r2SCAN+rVV10 gives KCdGeP2 (No. 2) a distance to the next valence band of 0.30 eV.